Calculated properties

Compound	Symmetry	Case	Theory	Remark	Result
ordered KTa0.5Nb0.5O3	No. 6	P_O center (site 5 of 6), 16.7% P	DFT-PBEsol	doubtful: the moment doesn't fit the electron count, so bands are partly filled on this k-mesh	calculated energy separation between the highest filled and lowest empty states 0.000 eV
O4 Sn1 Ti1 (100) surface	No. 31	6.2 Å film	DFT-PBEsol	-	specific surface energy 1.42 J/m^2
ordered Sb2S1.5Te1.5	No. 12	2D sheet, 1 layer	HSE06@PBE	-	calculated band gap 1.04 eV
simple cubic germanium	-	Bi_Ge center, 1 in 32	SevenNet-l3i5 (machine-learned potential)	-	energy of substitution 0.48 eV